Computed values

[DFT (PBEsol)] orthorhombic Al1 Ga4 Sb5 (No. 44), under +6.75% shear between [001] and [010]: energy relative to the unstrained cell = 15.70 meV/atom, shear stress = 2.572 GPa
[MACE-MPA-0 (machine-learned potential)] tetragonal Ni1 Sn4 (No. 139), (001) biaxial strain, ε = -1.2%: energy relative to the unstrained cell = 3.201 meV/atom, mean in-plane stress, positive in tension = -1.810 GPa
[optPBE-vdW] B3 BeS, (111) biaxial strain, ε = -1%: energy relative to the unstrained cell = 2.170 meV/atom, mean in-plane stress, positive in tension = -2.345 GPa
[MACE-MPA-0 (machine-learned potential)] tetragonal K1 Li2 S4 Sb1 (No. 121), under +4.5% shear between [110] and [001]: energy relative to the unstrained cell = 2.266 meV/atom, shear stress = 0.640 GPa
[DFT (r2SCAN)] InVO4-V, (100) biaxial strain, ε = +1.5%: energy relative to the unstrained cell = 3.884 meV/atom, mean in-plane stress, positive in tension = 3.742 GPa
[DFT (PBEsol)] monoclinic Ag2 Ge1 Hg1 S2 Te2 (No. 5), -4.5% strain along the [010] axis, no transverse cell relaxation: energy relative to the unstrained cell = 9.123 meV/atom, uniaxial stress, positive in tension = -2.421 GPa
[SevenNet-l3i5+D3(BJ) (machine-learned potential)] tetragonal Bi1 O1 S2 Sb1 (No. 129), (001) biaxial strain, ε = +1.5%: energy relative to the unstrained cell = 4.869 meV/atom, mean in-plane stress, positive in tension = 2.507 GPa
[DFT (r2SCAN)] wurtzite InN (P63mc), +4.5% shear strain between [1-100] and [0001]: energy relative to the unstrained cell = 4.964 meV/atom, shear stress = 2.268 GPa
[DFT (LDA)] tetragonal scheelite BiVO4, uniaxial strain ∥ [001]: -1%: energy relative to the unstrained cell = 0.490 meV/atom, uniaxial stress, positive in tension = -1.284 GPa
[r2SCAN-L] trigonal O6 Os2 Sr1 (No. 162), (0001) biaxial strain, ε = +1%: energy relative to the unstrained cell = 1.959 meV/atom, mean in-plane stress, positive in tension = 2.658 GPa
[PET-OMAD-S (machine-learned potential)] orthorhombic Hf1 Ni5 (No. 65), (100) biaxial strain, ε = -3%: energy relative to the unstrained cell = 18.65 meV/atom, mean in-plane stress, positive in tension = -9.006 GPa
[PET-MAD-S 1.6 (machine-learned potential)] tetragonal Al2 In1 N3 (No. 119), uniaxial strain ∥ [110]: -1.5%: energy relative to the unstrained cell = 1.350 meV/atom, uniaxial stress, positive in tension = -2.357 GPa
[SevenNet-0 (machine-learned potential)] In3GaSbAs3 (Amm2), +2.4% biaxial strain in the (100) plane: energy relative to the unstrained cell = 7.423 meV/atom, mean in-plane stress, positive in tension = 1.639 GPa
[r2SCAN+D3(BJ)] Ga3TeSe2 (Cm), -1% biaxial strain in the (001) plane: energy relative to the unstrained cell = 1.139 meV/atom, mean in-plane stress, positive in tension = -0.703 GPa
[SevenNet-l3i5 (machine-learned potential)] monoclinic Cu1 S1 Se2 Sn1 Y1 (No. 9), (100) biaxial strain, ε = +1.2%: energy relative to the unstrained cell = 1.677 meV/atom, mean in-plane stress, positive in tension = 0.915 GPa
[DFT (PBEsol)] tetragonal F1 H2 Mg1 Rb1 (No. 123), uniaxial strain ∥ [110]: +0.75%: energy relative to the unstrained cell = 0.116 meV/atom, uniaxial stress, positive in tension = 0.610 GPa
[PET-OMAD-S+D3(BJ) (machine-learned potential)] tetragonal Al1 B2 N2 P1 (No. 119), uniaxial strain ∥ [110]: +3%: energy relative to the unstrained cell = 7.562 meV/atom, uniaxial stress, positive in tension = 8.540 GPa
[MACE-MPA-0 (machine-learned potential)] InGaS2Se (Cm), +2.25% biaxial strain in the (001) plane, other dimensions held: energy relative to the unstrained cell = 5.434 meV/atom, mean in-plane stress, positive in tension = 1.393 GPa
[DFT (PBEsol)] triclinic Ag1 Cd1 Cu1 S3 Se1 Sn1 (No. 1), (010) biaxial strain, ε = +1.5%: energy relative to the unstrained cell = 2.333 meV/atom, mean in-plane stress, positive in tension = 1.083 GPa
[SevenNet-0 (machine-learned potential)] hexagonal Al1 Cu1 (No. 191), uniaxial strain ∥ [1-100]: -2.4%: energy relative to the unstrained cell = 2.806 meV/atom, uniaxial stress, positive in tension = -2.408 GPa
[DFT (PBEsol)] orthorhombic C1 Si1 (No. 44), (001) biaxial strain, ε = +3%: energy relative to the unstrained cell = 29.59 meV/atom, mean in-plane stress, positive in tension = 13.47 GPa
[BEEF-vdW] monoclinic Pb4 S1 Se2 Te1 (No. 10), biaxially strained by +1.6% in the (001) plane, cell otherwise fixed: energy relative to the unstrained cell = 4.577 meV/atom, mean in-plane stress, positive in tension = 1.436 GPa
[PET-MAD-S 1.6 (machine-learned potential)] rhombohedral N2 Si1 Zn1 (No. 166), uniaxial strain ∥ [0001]: +0.8%: energy relative to the unstrained cell = 0.821 meV/atom, uniaxial stress, positive in tension = 3.977 GPa
[optPBE-vdW] trigonal Ga3 In1 S2 Te2 (No. 156), under +3.38% shear between [1-100] and [11-20]: energy relative to the unstrained cell = 2.100 meV/atom, shear stress = 0.756 GPa
[SevenNet-0 (machine-learned potential)] 2H-ScCuO2 (No. 194), uniaxial strain ∥ [1-100]: -2%: energy relative to the unstrained cell = 2.293 meV/atom, uniaxial stress, positive in tension = -2.816 GPa
[r2SCAN+D3(BJ)] monoclinic Br1 Cl2 In1 (No. 12), under +1.5% shear between [010] and [001]: energy relative to the unstrained cell = 0.156 meV/atom, shear stress = 0.118 GPa
[Stillinger-Weber (force field)] rhombohedral Cd4 Hg1 S1 Se4 (No. 160), (0001) biaxial strain, ε = -0.8%: energy relative to the unstrained cell = 1.237 meV/atom, mean in-plane stress, positive in tension = -0.920 GPa
[DFT (PBEsol)] hexagonal P1 Pd1 Y1 (No. 194), (0001) biaxial strain, ε = +3%: energy relative to the unstrained cell = 25.76 meV/atom, mean in-plane stress, positive in tension = 7.361 GPa
[PET-MAD-S 1.6 (machine-learned potential)] trigonal Al1 As1 In2 P2 (No. 156), (0001) biaxial strain, ε = -3%: energy relative to the unstrained cell = 20.28 meV/atom, mean in-plane stress, positive in tension = -4.591 GPa
[DFT (r2SCAN)] Sc2SiGeO7 (Cm), -2.25% biaxial strain in the (001) plane, other dimensions held: energy relative to the unstrained cell = 13.01 meV/atom, mean in-plane stress, positive in tension = -7.912 GPa
[DFT (PBEsol)] Al3GaC2O2 (Fmm2), +1.6% uniaxial strain along [010]: energy relative to the unstrained cell = 1.876 meV/atom, uniaxial stress, positive in tension = 3.264 GPa
[rev-vdW-DF2] orthorhombic Ge1 Ni1 Ti1 (No. 62), (001) biaxial strain, ε = -0.75%: energy relative to the unstrained cell = 1.398 meV/atom, mean in-plane stress, positive in tension = -2.063 GPa